When BaMgAu5Si2 (space group P4/mmm, tetragonal) is calculated with r2SCAN meta-GGA, the Fermi-level DOS projected onto Ba 5d orbitals (per eV per Ba atom) is 0.48, the Fermi-level DOS projected onto Au 5d orbitals (per eV per Au atom) is 0.064 and the Fermi-level DOS projected onto Si 3p orbitals (per eV per Si atom) is 0.40.
We ran r2SCAN meta-GGA on ScMo (space group Imma, orthorhombic) and found that its interband part of Im ε(ω) at a photon energy of 3 eV is 21 and its interband part of Im ε(ω) at a photon energy of 5 eV is 11.